First-principles data

- F-43m HoNiSb(110) on F-43m CuCl(110): r2SCAN+rVV10 work of separation per unit area 1.35 J m⁻², shortest film–substrate distance 2.31 Å, dipole potential step across the interface -0.860 eV